Computed values

With DFT (r2SCAN), we obtain for Ba5Nb5O14 in P2/m, No. 10 a cell volume per atom of 14.3 Å³/atom.